Relaxed structures from a DFT study of Cu on Si's site at the C core of the 90° Shockley partial in SiC (F-43m)

They can include metastable forms and reference structures, such as a clean host or a free molecule. Learned potentials proposed many of the starting structures, and made any amorphous part.

The defect in the dipole's cell (C288CuSi287, net moment 1 μB), relaxed in r2SCAN:
576
Lattice="15.0888 -15.1411 0.0158 16.9147 15.1411 -0.0209 0 0 12.3218" pbc="T T T"
Si 17.453 -12.285 0.013
C 12.045 -10.424 0.01
Si 13.829 -9.784 0.01
C 8.441 -7.884 0.015
C 13.821 -7.887 0.006
Si 15.608 -7.256 0.005
C 15.649 -5.364 0.004
C 20.937 -5.373 0.005
Si 22.711 -4.777 0.022
Si 6.601 -4.693 0.011
Si 17.438 -4.732 0.002
C 22.78 -2.885 0.027
C 27.859 -2.944 0.025
C 6.525 -2.802 0.006
Si 2.874 -2.194 0.013
Si 14.037 -2.199 0.001
C 2.613 -0.307 0.034
C 14.296 -0.315 0.002
Si 0.806 0.321 0.007
Si 6.048 0.362 0.018
C 27.243 2.137 0.004
C 16.276 2.21 -0.004
Si 29.025 2.817 -0.006
Si 12.822 2.896 -0.002
C 18.151 4.734 -0.002
C 23.541 4.687 0.023
C 12.866 4.761 0.004
Si 25.346 5.323 0.001
Si 14.628 5.374 0.001
Si 19.946 5.358 0.001
C 9.339 7.242 -0.004
C 14.637 7.25 0.006
C 19.965 7.256 0
Si 11.104 7.848 0.018
Si 16.4 7.886 0
Si 21.754 7.891 0.005
C 11.084 9.711 0.046
C 16.365 9.772 -0.002
C 21.73 9.792 -0.004
Si 12.835 10.338 0.013
Si 18.128 10.41 -0.006
C 18.031 12.298 -0.012
Si 14.474 12.904 -0.009
Si 10.913 0.499 0.137
Si 23.513 2.746 0.056
Si 24.559 -2.302 0.178
C 25.188 -0.5 0.768
Si 8.812 0.505 1.166
C 9.411 -2.732 1.448
C 26.652 -0.522 1.397
C 13.044 -12.94 1.548
C 14.734 -10.408 1.549
C 20.029 -10.366 1.53
Si 16.503 -9.772 1.547
C 11.129 -7.888 1.546
C 16.492 -7.884 1.545
C 21.777 -7.88 1.537
Si 12.929 -7.255 1.547
Si 23.547 -7.293 1.549
Si 18.263 -7.249 1.543
C 12.969 -5.353 1.547
C 18.298 -5.367 1.542
C 7.55 -5.296 1.546
Si 9.368 -4.661 1.507
Si 14.775 -4.73 1.545
Si 20.074 -4.749 1.544
C 20.162 -2.864 1.537
C 14.884 -2.837 1.546
Si 11.34 -2.152 1.526
Si 16.703 -2.204 1.536
C 22.2 -0.376 1.483
C 16.941 -0.318 1.523
Si 18.766 0.314 1.494
Si 30.17 0.307 1.518
C 3.257 2.23 1.534
C 13.645 2.218 1.539
C 18.954 2.202 1.525
C 8.446 2.319 1.465
Si 15.422 2.848 1.538
Si 20.784 2.809 1.531
Si 4.979 2.905 1.517
Si 10.197 2.946 1.524
C 15.494 4.734 1.541
C 20.841 4.713 1.539
C 26.24 4.664 1.538
C 10.218 4.794 1.537
Si 6.695 5.403 1.507
Si 11.988 5.378 1.543
Si 17.272 5.368 1.538
C 17.29 7.259 1.54
C 22.665 7.256 1.546
Si 13.75 7.864 1.549
Si 19.07 7.893 1.539
C 19.041 9.789 1.536
Si 15.465 10.391 1.54
Si 20.82 10.434 1.535
C 15.375 12.276 1.532
Si 17.111 12.929 1.528
C 16.887 14.82 1.523
Si 14.807 -12.298 1.551
Si 11.127 -9.807 1.552
Si 7.544 -7.231 1.557
C 23.547 -5.444 1.559
Si 25.298 -4.843 1.626
C 3.824 -2.811 1.557
Si 26.998 -2.356 1.583
Si 21.94 -2.266 1.553
Si 5.61 -2.142 1.569
C 5.334 -0.256 1.614
C 11.756 -0.3 1.588
Si 3.478 0.344 1.565
Si 13.5 0.327 1.557
C 24.372 2.119 1.65
Si 26.261 2.722 1.55
Si 22.649 5.332 1.565
C 11.989 7.24 1.556
C 13.72 9.737 1.556
C 25.283 -3 1.725
Si 23.943 0.242 1.899
C 9.091 -0.276 2.893
Si 8.602 -2.103 3.021
C 19.553 -0.333 3.05
C 29.296 -0.342 3.03
Si 21.349 0.272 3.011
Si 27.433 0.253 2.992
Si 7.575 2.948 3.014
C 7.578 4.802 3.042
C 15.71 -12.927 3.091
Si 17.46 -12.286 3.094
C 12.048 -10.423 3.089
C 17.393 -10.402 3.087
Si 13.832 -9.783 3.088
Si 19.148 -9.76 3.081
C 8.441 -7.882 3.095
C 13.823 -7.888 3.086
C 19.133 -7.887 3.082
Si 15.608 -7.256 3.085
Si 20.897 -7.272 3.079
Si 10.237 -7.231 3.083
C 15.649 -5.366 3.083
C 20.908 -5.414 3.084
C 10.258 -5.302 3.07
Si 22.675 -4.843 3.092
Si 12.083 -4.705 3.086
Si 17.435 -4.734 3.082
Si 6.653 -4.635 3.093
C 22.685 -3.015 3.089
C 27.868 -2.924 3.124
C 12.167 -2.806 3.095
C 17.541 -2.847 3.077
C 6.646 -2.667 3.092
Si 2.867 -2.196 3.091
Si 14.028 -2.192 3.088
Si 19.333 -2.221 3.074
C 2.622 -0.306 3.09
C 14.297 -0.309 3.109
Si 0.82 0.323 3.075
Si 10.864 0.346 3.091
Si 16.104 0.323 3.082
C 11.012 2.236 3.059
C 16.282 2.21 3.075
C 21.653 2.161 3.09
C 27.241 2.157 3.066
C 5.819 2.353 3.069
Si 18.08 2.842 3.069
Si 29.029 2.817 3.063
Si 12.787 2.852 3.075
C 12.845 4.732 3.082
C 18.155 4.736 3.075
C 23.541 4.689 3.124
Si 25.35 5.33 3.084
Si 9.341 5.399 3.073
Si 14.618 5.358 3.081
Si 19.952 5.362 3.078
C 14.63 7.238 3.087
C 9.339 7.252 3.082
C 19.975 7.268 3.077
Si 11.109 7.843 3.102
Si 16.396 7.88 3.081
Si 21.769 7.91 3.082
C 11.096 9.695 3.132
C 16.362 9.768 3.08
C 21.762 9.833 3.074
Si 12.837 10.344 3.104
Si 18.125 10.407 3.075
C 18.028 12.296 3.068
Si 14.477 12.91 3.069
Si 6.011 0.502 3.216
Si 23.526 2.766 3.179
Si 24.366 -2.342 3.27
C 23.836 -0.509 3.753
Si 8.104 0.511 4.25
C 22.3 -0.498 4.405
C 8.435 2.321 4.549
C 13.035 -12.94 4.627
Si 14.805 -12.301 4.631
C 14.732 -10.41 4.63
C 20.027 -10.362 4.63
Si 11.148 -9.781 4.629
Si 16.502 -9.774 4.628
C 11.14 -7.873 4.623
C 16.489 -7.887 4.626
C 21.778 -7.879 4.62
Si 18.259 -7.254 4.622
Si 23.548 -7.283 4.637
Si 7.543 -7.229 4.635
Si 12.936 -7.249 4.625
C 12.974 -5.352 4.621
C 18.29 -5.375 4.623
C 23.548 -5.427 4.644
C 7.55 -5.298 4.632
Si 20.064 -4.765 4.621
Si 9.366 -4.662 4.623
Si 14.778 -4.73 4.623
C 20.14 -2.891 4.618
C 3.807 -2.829 4.625
C 14.889 -2.841 4.622
C 9.404 -2.734 4.619
Si 21.911 -2.326 4.61
Si 26.969 -2.278 4.641
Si 16.702 -2.205 4.618
Si 5.575 -2.143 4.63
C 26.742 -0.385 4.564
C 16.939 -0.319 4.616
Si 3.415 0.336 4.65
Si 13.437 0.338 4.646
Si 18.74 0.317 4.595
Si 30.16 0.307 4.583
C 3.25 2.23 4.624
C 13.634 2.219 4.619
C 18.943 2.207 4.611
Si 15.42 2.844 4.615
Si 20.768 2.826 4.612
Si 26.337 2.808 4.635
Si 4.975 2.91 4.621
Si 10.192 2.9 4.597
C 15.491 4.731 4.62
C 20.834 4.726 4.62
C 26.277 4.713 4.62
C 10.214 4.766 4.608
Si 6.697 5.401 4.593
Si 11.983 5.367 4.625
Si 17.271 5.365 4.617
Si 22.641 5.351 4.641
C 11.988 7.231 4.638
C 17.289 7.255 4.619
C 22.661 7.267 4.626
Si 13.75 7.859 4.63
Si 19.068 7.889 4.618
C 13.723 9.731 4.635
C 19.037 9.782 4.614
Si 15.467 10.392 4.621
Si 20.815 10.425 4.614
C 15.378 12.281 4.612
Si 17.115 12.931 4.608
C 16.893 14.823 4.593
Si 25.305 -4.827 4.684
C 25.285 -2.975 4.741
Si 11.298 -2.154 4.65
C 5.161 -0.281 4.684
C 11.576 -0.27 4.694
C 24.555 2.148 4.732
Si 24.995 0.262 4.957
C 7.824 -0.283 5.961
Si 21.497 0.268 6.032
Si 19.34 -2.218 6.149
Si 8.32 -2.136 6.093
C 19.626 -0.334 6.094
C 29.36 -0.343 6.136
Si 27.566 0.261 6.096
C 21.68 2.167 6.125
C 5.871 2.258 6.146
Si 18.074 2.844 6.15
Si 7.585 2.935 6.102
C 7.577 4.791 6.128
Si 9.343 5.387 6.147
C 15.704 -12.927 6.175
Si 17.454 -12.285 6.175
C 12.051 -10.416 6.172
C 17.392 -10.397 6.169
Si 13.834 -9.779 6.171
Si 19.146 -9.742 6.163
C 8.442 -7.878 6.176
C 13.823 -7.884 6.168
C 19.137 -7.868 6.163
Si 15.608 -7.255 6.167
Si 20.907 -7.253 6.161
Si 10.241 -7.24 6.164
C 15.648 -5.364 6.166
C 20.931 -5.379 6.165
C 10.273 -5.327 6.151
Si 22.704 -4.783 6.182
Si 6.601 -4.692 6.172
Si 12.093 -4.716 6.162
Si 17.435 -4.733 6.163
C 22.759 -2.897 6.182
C 27.854 -2.923 6.174
C 6.525 -2.801 6.168
C 12.198 -2.824 6.161
C 17.542 -2.844 6.16
Si 2.875 -2.194 6.176
Si 14.037 -2.198 6.162
C 2.613 -0.307 6.198
C 14.296 -0.315 6.163
Si 0.807 0.321 6.173
Si 16.096 0.322 6.15
Si 6.049 0.363 6.179
C 16.275 2.209 6.156
C 27.261 2.157 6.169
C 11.069 2.345 6.153
Si 23.534 2.774 6.206
Si 29.038 2.828 6.158
Si 12.822 2.896 6.159
C 18.15 4.734 6.158
C 23.541 4.696 6.177
C 12.866 4.761 6.165
Si 25.348 5.335 6.161
Si 14.629 5.372 6.162
Si 19.944 5.361 6.159
C 9.34 7.242 6.158
C 14.639 7.248 6.167
C 19.964 7.258 6.16
Si 11.106 7.849 6.18
Si 16.401 7.885 6.161
Si 21.753 7.896 6.163
C 11.086 9.711 6.208
C 16.366 9.771 6.16
C 21.73 9.796 6.156
Si 12.833 10.348 6.17
Si 18.129 10.409 6.156
C 18.033 12.298 6.152
Si 14.476 12.904 6.15
Si 24.528 -2.321 6.329
Si 10.914 0.499 6.298
C 25.057 -0.497 6.762
Si 8.812 0.505 7.327
C 26.58 -0.501 7.486
C 9.412 -2.731 7.61
C 22.157 -0.368 7.623
C 8.446 2.319 7.627
C 13.043 -12.94 7.714
Si 14.807 -12.298 7.716
C 14.734 -10.408 7.711
C 20.029 -10.365 7.692
Si 11.126 -9.806 7.713
Si 16.503 -9.772 7.709
C 11.129 -7.887 7.707
C 16.491 -7.885 7.706
C 21.777 -7.879 7.698
Si 12.929 -7.255 7.709
Si 23.547 -7.291 7.711
Si 7.544 -7.227 7.718
Si 18.263 -7.249 7.704
C 12.969 -5.353 7.708
C 18.297 -5.367 7.703
C 23.547 -5.441 7.719
C 7.551 -5.294 7.708
Si 9.369 -4.66 7.669
Si 14.775 -4.73 7.707
Si 20.072 -4.748 7.704
C 20.158 -2.864 7.697
C 3.825 -2.811 7.719
C 14.884 -2.837 7.708
Si 21.931 -2.258 7.706
Si 26.974 -2.338 7.718
Si 11.341 -2.152 7.687
Si 16.703 -2.204 7.7
Si 5.61 -2.142 7.731
C 11.757 -0.3 7.75
C 16.941 -0.318 7.687
Si 3.478 0.345 7.728
Si 13.502 0.327 7.719
Si 18.765 0.314 7.656
Si 30.16 0.308 7.685
C 3.258 2.23 7.697
C 13.646 2.217 7.7
C 18.954 2.202 7.683
Si 26.254 2.728 7.709
Si 15.423 2.847 7.699
Si 20.782 2.815 7.68
Si 4.979 2.905 7.679
Si 10.198 2.946 7.685
C 15.494 4.733 7.702
C 20.84 4.718 7.695
C 26.238 4.667 7.697
C 10.218 4.794 7.699
Si 22.645 5.345 7.714
Si 6.695 5.404 7.668
Si 11.988 5.378 7.705
Si 17.273 5.367 7.699
C 11.989 7.24 7.717
C 17.291 7.258 7.702
C 22.663 7.264 7.703
Si 13.75 7.865 7.707
Si 19.07 7.893 7.7
C 13.719 9.739 7.71
C 19.041 9.789 7.698
Si 15.465 10.391 7.7
Si 20.821 10.434 7.697
C 15.373 12.277 7.691
Si 17.109 12.929 7.69
C 16.879 14.82 7.688
Si 25.298 -4.84 7.785
C 5.335 -0.255 7.776
C 24.364 2.134 7.788
C 25.274 -2.998 7.869
Si 23.905 0.271 7.98
C 9.091 -0.276 9.054
Si 27.349 0.245 9.142
C 17.393 -10.4 9.249
Si 13.827 -9.788 9.25
Si 19.149 -9.757 9.242
C 13.821 -7.891 9.247
C 19.135 -7.883 9.243
Si 15.608 -7.257 9.246
Si 20.9 -7.266 9.24
Si 10.235 -7.233 9.245
C 15.65 -5.366 9.245
C 20.914 -5.404 9.244
C 10.258 -5.303 9.232
Si 12.083 -4.705 9.248
Si 17.438 -4.733 9.243
C 22.702 -2.99 9.245
C 17.546 -2.845 9.241
Si 19.339 -2.218 9.236
Si 8.602 -2.103 9.182
C 19.563 -0.33 9.217
C 29.259 -0.346 9.189
Si 0.817 0.322 9.238
Si 16.107 0.323 9.246
Si 21.357 0.289 9.166
C 27.217 2.142 9.227
C 11.013 2.236 9.22
C 16.283 2.21 9.237
C 21.642 2.174 9.24
C 5.82 2.353 9.23
Si 18.082 2.842 9.23
Si 29.015 2.806 9.227
Si 7.576 2.948 9.175
Si 12.788 2.852 9.236
C 12.845 4.732 9.243
C 18.157 4.736 9.236
C 7.578 4.803 9.203
Si 25.344 5.327 9.244
Si 9.341 5.399 9.234
Si 14.618 5.359 9.242
Si 19.953 5.362 9.238
C 14.63 7.239 9.246
C 9.338 7.253 9.243
C 19.975 7.267 9.239
Si 16.396 7.88 9.242
Si 21.769 7.91 9.243
C 16.361 9.767 9.24
C 21.762 9.833 9.236
Si 18.124 10.407 9.237
C 18.026 12.295 9.23
Si 14.465 12.908 9.225
C 15.71 -12.927 9.254
Si 17.46 -12.285 9.256
C 12.04 -10.432 9.25
C 8.44 -7.883 9.255
Si 22.682 -4.829 9.251
Si 6.653 -4.635 9.254
C 27.856 -2.928 9.262
C 12.168 -2.806 9.257
C 6.647 -2.667 9.254
Si 2.866 -2.196 9.252
Si 14.028 -2.192 9.251
C 2.62 -0.306 9.251
C 14.299 -0.309 9.272
Si 10.864 0.346 9.252
Si 23.498 2.787 9.312
C 23.531 4.707 9.268
Si 11.107 7.844 9.263
C 11.093 9.695 9.29
Si 12.833 10.342 9.254
Si 24.396 -2.314 9.413
Si 6.012 0.502 9.377
C 23.852 -0.435 9.762
Si 8.105 0.511 10.411
C 22.367 -0.47 10.55
C 26.771 -0.47 10.741
Si 30.14 0.303 10.745
C 8.436 2.321 10.71
C 16.883 14.823 10.75
C 13.027 -12.944 10.787
Si 14.799 -12.304 10.791
C 14.729 -10.412 10.79
C 20.028 -10.361 10.791
Si 11.136 -9.796 10.79
Si 16.5 -9.774 10.789
C 11.135 -7.882 10.784
C 16.49 -7.886 10.787
C 21.778 -7.877 10.781
Si 12.932 -7.254 10.786
Si 18.262 -7.251 10.783
Si 23.547 -7.281 10.797
Si 7.543 -7.232 10.796
C 12.973 -5.356 10.782
C 18.297 -5.37 10.784
C 23.547 -5.424 10.804
C 7.55 -5.3 10.793
Si 20.073 -4.756 10.783
Si 25.302 -4.827 10.843
Si 9.366 -4.664 10.784
Si 14.778 -4.732 10.784
C 20.162 -2.877 10.78
C 3.807 -2.83 10.786
C 14.891 -2.842 10.784
C 9.404 -2.735 10.78
Si 21.942 -2.308 10.773
Si 26.983 -2.318 10.806
Si 11.297 -2.155 10.811
Si 16.706 -2.204 10.781
Si 5.575 -2.143 10.79
C 5.161 -0.281 10.844
C 16.946 -0.318 10.78
Si 3.416 0.336 10.81
Si 13.437 0.338 10.807
Si 18.75 0.318 10.761
C 3.251 2.23 10.785
C 13.634 2.219 10.78
C 18.944 2.207 10.774
C 24.466 2.213 10.847
Si 15.421 2.845 10.776
Si 20.765 2.826 10.773
Si 26.295 2.755 10.791
Si 4.975 2.911 10.782
Si 10.192 2.9 10.758
C 15.492 4.732 10.781
C 20.835 4.724 10.783
C 26.261 4.689 10.78
C 10.214 4.766 10.769
Si 22.642 5.347 10.801
Si 6.697 5.403 10.754
Si 11.982 5.367 10.786
Si 17.273 5.365 10.778
C 11.987 7.232 10.798
C 17.289 7.254 10.78
C 22.661 7.264 10.788
Si 13.749 7.86 10.788
Si 19.069 7.888 10.78
C 13.72 9.731 10.791
C 19.037 9.781 10.776
Si 15.464 10.392 10.78
Si 20.815 10.424 10.775
C 15.371 12.281 10.77
Si 17.109 12.931 10.767
C 25.282 -2.969 10.899
C 11.576 -0.27 10.855
Cu 24.861 0.2 11.258
C 7.824 -0.283 12.122
Si 21.528 0.273 12.211
C 15.704 -12.927 12.333
C 17.392 -10.396 12.329
Si 19.146 -9.741 12.324
C 19.139 -7.866 12.324
Si 10.239 -7.244 12.325
Si 20.909 -7.249 12.322
C 10.273 -5.33 12.311
Si 12.092 -4.717 12.322
C 12.198 -2.825 12.321
C 17.549 -2.843 12.32
Si 19.35 -2.216 12.312
Si 8.32 -2.137 12.254
C 19.648 -0.334 12.26
C 29.352 -0.344 12.298
Si 27.529 0.241 12.271
Si 16.095 0.322 12.31
C 21.67 2.163 12.295
C 5.871 2.258 12.306
C 11.069 2.345 12.313
Si 18.075 2.844 12.313
Si 7.585 2.935 12.263
C 7.577 4.791 12.288
Si 9.342 5.387 12.308
